Computed values

Formula; System; Method; Remark; Shift in electron barrier height (positive if the EWF increases) [eV]
Ru vacancy in a stack of amorphous Al2O3 between Ru(0001) electrodes; 4.2 Å deep in the electrode from interface 1, site with 12 Ru nearest neighbours, areal density 10.5×10¹³ cm⁻²; LAK; "one site in one model; only its sign was checked against measurements"; 0.00
C_N substitutional defect in the TiN(001)/m-HfO2(010)/TiN(001) heterostructure with 7.5 O/nm² in excess; at interface 1 in the electrode's terminating plane, bound to 5 Ti, defect density 9.4×10¹³ per cm²; PBEsol; "one site in one model; only its sign was checked against measurements"; 0.05